Crystal & Case & Functional & Remark & Result \\
\hline
aqueous oxidation of the Si-H bond of Si(OSiH3)(SiH3)2-H (a cluster model of silicon's native oxide) by HO2⁻ & 3 further explicit waters, etchant at 1 mol/L, multistep oxidation & LC-ωPBE-D3(BJ)/SMD//B3LYP-D4 & this method missed its lab check & G_rel of the reactant complex (RC) at 25 °C, with the infinitely separated reactants set to zero 21.5 kJ mol⁻¹; Gibbs free energy of the intermediate (adduct) relative to the separated reactants at 25 °C -0.8 kJ mol⁻¹; ΔG(TS2) vs. separated reactants (H–O forming, Si–H and O–O breaking, 25 °C) 79.9 kJ mol⁻¹; free energy of the product complex with respect to the isolated reactants at 25 °C -447.1 kJ mol⁻¹ \\
gas-phase reaction [Ba(OtBu)2]2 → 2 Ba(OtBu)2 & - & ωB97M-V//PBE0-D3(BJ) & not checked against measurements & enthalpy of dissociation at 298 K 231.1 kJ mol⁻¹; Gibbs free energy change of the reaction at 298 K and 1 bar 158 kJ mol⁻¹; Gibbs free energy change of the reaction at 500 K and 1 bar 106 kJ mol⁻¹; Gibbs free energy change of the reaction at 700 K and 1 bar 54 kJ mol⁻¹ \\
amorphous Al₂O₃ surface with an OH density of 7.2 nm⁻² & MoF6 adsorbed on a full inhibitor layer of ethanol (bound by EtOH + OH* → C2H5O* + H2O; 5.4 per nm²), less one molecule per cell,, 1.11 nm² cell, gas at 10 Pa & transition-state theory on optB88-vdW//r2SCAN+rVV10 & not checked against measurements; one patch of a glass that a learned potential made; the slab has a lower form; with estimated vibrations & base-10 logarithm of the equilibrium fractional coverage of the intact adsorbate at 400 °C, without reactions -7.6 \\
reaction Rh(acac)(cod)* + O* → Rh(cyclo[CCH2CH2CHCHCH2CH2CH])(acac)* + OH* on Rh(211) & acac: acetylacetonate, cod: 1,5-cyclooctadiene & RPBE//rev-vdW-DF2 & - & energy barrier measured from the isolated adsorbed reactants 1.25 eV \\